Formula & Space group & Method & Remark & net magnetic moment μ [μ_B/atom] \\
\hline
trigonal Al2SrH2 & No. 164 & DFT (r2SCAN) & - & 0.0 \\
BiNiO(AsO4) & P-1 & r2SCAN+U & - & 0.0 \\
BaPd2Bi & Pmmn & r2SCAN+rVV10 & - & 0.0 \\
rhombohedral InPF6 & No. 148 & r2SCAN+rVV10 & - & 0.0 \\
Hf2CuGa3 & Cm & vdW-DF-cx & - & 0.0 \\
tetragonal Ni4MgAs2 & No. 136 & DFT (r2SCAN) & - & 0.0 \\
orthorhombic V2CaO4 & No. 62 & DFT (r2SCAN) & - & 0.0 \\
orthorhombic LaGeH & No. 63 & DFT (r2SCAN) & - & 0.0 \\
LiVF4 & P21/c & DFT (r2SCAN) & the magnetic order is undecided & 0.3 \\
MgAgAs-type PtTiGe & - & HSEsol & - & 0.0 \\
tetragonal Ca4Te3Se & No. 115 & r2SCAN+rVV10 & - & 0.0 \\
tetragonal Ta3Se2 & No. 139 & vdW-DF-cx & - & 0.0 \\